* Ti$_{2}$InPb intermetallic in No. 123: r2SCAN site magnetic moment (max.) 1.05 μ_B, saturation magnetic polarisation J$_{s}$ 0.00 T, abs(P(E$_{F}$)) 0.00 %, ferromagnetic stabilization energy relative to the lowest competing magnetic order -55 meV per magnetic atom
* cobalt nickel beryllium silicide (CoNiBeSi) in No. 129: r2SCAN site magnetic moment (max.) 0.71 μ_B, saturation magnetic polarisation J$_{s}$ 0.22 T, abs(P(E$_{F}$)) 27 %, ferromagnetic stabilization energy relative to the lowest competing magnetic order 27.5 meV per magnetic atom
* Mg$_{2}$N$_{4}$SbY in No. 13: HSE06 computed bandgap energy 3.27 eV
* Li2MgNi3O8 in R-3m: r2SCAN magnetization M 0.00 μB per atom